DFT results

| compound | space group | case | functional | result | experiment |
|---|---|---|---|---|---|
| Zr2GeAsTe2 | P-4m2 | - | r2SCAN+rVV10 | density 6.84 g/cm^3; formation energy ΔE$_{cp}$ relative to the most competing phases 16 meV/atom; cohesive energy E$_c$ 4.99 eV atom⁻¹; D(E$_F$) 0.25 per eV per atom | - |
| Er$_4$Sb$_3$ | I$\bar{4}$3d | - | r2SCAN+rVV10 | density 9.33 g/cm^3; formation energy ΔE$_{cp}$ relative to the most competing phases 44 meV/atom; D(E$_F$) 0.88 per eV per atom | - |
| Pd$_2$Ca$_5$Sb | I4/mcm | - | r2SCAN meta-GGA | density 3.99 g/cm^3; formation energy ΔE$_{cp}$ relative to the most competing phases 24 meV/atom; cohesive energy E$_c$ 3.42 eV atom⁻¹; D(E$_F$) 0.46 per eV per atom | - |
| theta-copper dialuminide | I4/mcm | - | DFT (PBEsol) | density 4.50 g/cm^3; formation energy ΔE$_{cp}$ relative to the most competing phases 9 meV/atom; D(E$_F$) 0.35 per eV per atom | density 4.27 g/cm³ (θ) |
| AlSr$_3$HO$_4$ | I4/mcm | - | r2SCAN meta-GGA | density 4.65 g/cm^3; formation energy ΔE$_{cp}$ relative to the most competing phases -24 meV/atom; cohesive energy E$_c$ 5.27 eV atom⁻¹ | - |
| Bi$_3$Ba$_5$O | Pnma | - | r2SCAN meta-GGA | density 6.01 g/cm^3; formation energy ΔE$_{cp}$ relative to the most competing phases 48 meV/atom; cohesive energy E$_c$ 3.73 eV atom⁻¹; D(E$_F$) 0.82 per eV per atom | - |
| Co$_3$Ti$_2$Zr | P$\bar{3}$m1 | - | r2SCAN meta-GGA | density 6.97 g/cm^3; formation energy ΔE$_{cp}$ relative to the most competing phases 35 meV/atom; cohesive energy E$_c$ 5.22 eV atom⁻¹; D(E$_F$) 0.56 per eV per atom | - |
| Pd$_2$Mg$_4$Ba | P4$_2$/mnm | - | r2SCAN meta-GGA | density 4.65 g/cm^3; formation energy ΔE$_{cp}$ relative to the most competing phases 10 meV/atom; cohesive energy E$_c$ 2.90 eV atom⁻¹; D(E$_F$) 0.40 per eV per atom | - |
| Zn$_2$Pd$_2$Ba | I4/mmm | - | r2SCAN meta-GGA | density 7.53 g/cm^3; formation energy ΔE$_{cp}$ relative to the most competing phases 57 meV/atom; cohesive energy E$_c$ 3.15 eV atom⁻¹; D(E$_F$) 0.34 per eV per atom | - |
| Nb$_3$CrS$_6$ | P6$_3$22 | - | r2SCAN meta-GGA | density 4.91 g/cm^3; formation energy ΔE$_{cp}$ relative to the most competing phases -40 meV/atom; cohesive energy E$_c$ 5.37 eV atom⁻¹; D(E$_F$) 0.13 per eV per atom | - |
| chalcopyrite copper indium disulfide | I$\bar{4}$2d | no spin | r2SCAN meta-GGA | density 4.76 g/cm^3; cohesive energy E$_c$ 3.68 eV atom⁻¹ | CuInS2 (roquesite, I-42d): density 4.8 g/cm³ (given as specific gravity) |
| lithium yttrium double tungstate | P2/c | - | r2SCAN meta-GGA | density 6.73 g/cm^3; formation energy ΔE$_{cp}$ relative to the most competing phases -13 meV/atom; cohesive energy E$_c$ 6.45 eV atom⁻¹ | density 6.73 g/cm³ (wolframite type, single crystal) |